The (010) surface of GaTaO4 (space group Pbcn) (17.4 Å film) was studied in HISS, where its electron affinity χ equals 3.33 eV.
Within r2SCAN+rVV10, a sheet of PbSnS2 (space group P21/c) (2 layers) is found to have an electron affinity χ of 2.98 eV.
Within PBEsol, the (101) surface of AuLaO (space group P4/nmm) (10.6 Å thick layer) is found to have an electron affinity χ of 3.37 eV.
Within r2SCAN, the (010) surface of ordered Mg0.5Zn0.5Se (space group Pmc21) (7.1 Å thick layer) is found to have an electron affinity χ of 3.25 eV.